Calculated properties

ZrNi5Al4 (P4/mmm), neutral Ni vacancy (site 2 of 3), 40-atom cell, from the pure elements / GGA-PBEsol / ΔEf: 1.66 eV
orthorhombic Pt3Ru5 (Cmm2, no. 35), point defect Pt_Ru^{0} (next to 6 Pt and 6 Ru), Ru-rich limit, 32-atom supercell / PET-MAD-S 1.6 (machine-learned potential) / ΔEf: 0.26 eV
rhombohedral Al7P2As3Sb2 (R3m, no. 160), point defect Al_i^{0}, vs. pure elements, 56 atoms/cell / rMS-RPBEl (remark: doubtful: it includes the strain energy of another functional's geometry) / ΔEf: 2.87 eV
orthorhombic Co3IrSi2 (Pmc21, no. 26), point defect Ir_Co^{0} (next to 4 Si), vs. pure elements, 24 atoms/cell / r2SCAN+rVV10 (remark: doubtful: it includes the strain energy of another functional's geometry) / ΔEf: -0.02 eV
hexagonal CuHf5Sb3 (P63/mcm, no. 193), point defect V_Hf^{0} (7-fold site), vs. pure elements, 36 atoms/cell / r2SCAN+D3(BJ)-ATM (remark: doubtful: it includes the strain energy of another functional's geometry) / ΔEf: 1.77 eV
tetragonal RuCo3La2Ge4 (P-4m2, no. 115), point defect V_Ge^{0} (next to 2 Co and 2 Ru), vs. pure elements, 30 atoms/cell / MACE-MPA-0 (machine-learned potential) / ΔEf: 2.70 eV
Ti3Ag4 (I4/mmm), neutral Ag vacancy (next to 9 Ag and 5 Ti), 35-atom cell, Ag-rich / GGA-PBEsol / ΔEf: 1.27 eV
orthorhombic ordered Ge0.0625Si0.9375 (Pmm2, no. 25), point defect V_Si^{0} (site 3 of 11), Ge-rich limit, 32-atom supercell / HSE06 (remark: doubtful: it includes the strain energy of another functional's geometry) / ΔEf: 4.21 eV
cubic NbFeF6 (Fm-3m, no. 225), point defect V_F^{0}, vs. pure elements, 32 atoms/cell / r²SCAN / ΔEf: 5.43 eV
monoclinic KGeF2Cl (P21/m, no. 11), point defect V_F^{0}, vs. pure elements, 40 atoms/cell / LDA (remark: doubtful: it includes the strain energy of another functional's geometry) / ΔEf: 5.03 eV
tetragonal AlGa4Ag3Ca2 (P-4m2, no. 115), point defect Al_Ca^{0}, vs. pure elements, 30 atoms/cell / BEEF-vdW (remark: doubtful: it includes the strain energy of another functional's geometry) / ΔEf: 2.19 eV
orthorhombic Ni5Co6Ir (Cmmm, no. 65), point defect V_Ni^{0} (site 3 of 3), vs. pure elements, 36 atoms/cell / GGA-PBEsol / ΔEf: 2.04 eV
monoclinic ZrHf3C2N2 (C2/m, no. 12), point defect V_C^{0}, vs. pure elements, 32 atoms/cell / PET-OMAD-S (machine-learned potential) / ΔEf: 2.04 eV
trigonal CoCaTeO6 (P312, no. 149), point defect V_O^{0}, vs. pure elements, 27 atoms/cell / r2SCAN+rVV10 / ΔEf: 2.10 eV
monoclinic SnGaBaSb3 (P21/m, no. 11), point defect V_Sb^{0} (next to 3 Sn), vs. pure elements, 24 atoms/cell / r²SCAN / ΔEf: 1.39 eV
Sc6SiAs2Se3 (C2/m), neutral As vacancy, 36-atom cell, from the pure elements / BEEF-vdW (remark: doubtful: it includes the strain energy of another functional's geometry) / ΔEf: 3.36 eV